{"formula": "orthorhombic TaFeSi", "sg": "Pnma", "case": "compare: elements", "xc": "PBEsol", "PBEsol equilibrium volume [Å³/atom]": 13.04, "E_form at the PBEsol level [eV per atom]": -0.688, "highest PBEsol on-site magnetic moment [μB]": 0.00}
{"formula": "orthorhombic Sc5Si2Te2", "sg": "Cmce", "case": "face: (1 0 0), rich: Sc", "xc": "r²SCAN", "surface energy of the most stable (100) termination in the Sc-rich limit [J/m2]": 0.41, "Φ of the (100) surface (lowest-energy termination, Sc-rich limit) [eV]": 3.77}